Calculated properties

According to GGA-PBEsol, AgScS2 [R-3m] has a lowest optical-branch frequency at the BZ center (negative for an imaginary mode) of 57.84 1/cm, a mean high-frequency relative permittivity of 7.552, a polarization-averaged long-wavelength refractive index of 2.748 and a birefringence Δn (n_e − n_o) of 0.154.
According to LAK, Sn2Se [P63/mmc] has a theoretical E_gap of 0.00 eV.
According to HSE, Co2BaGe2 [I4/mmm] has an average volume per atom of 19.3 A^3/atom.
According to GGA-PBEsol, HgCaBr2 [R-3m] has a conduction-band effective mass of 0.32 m_0.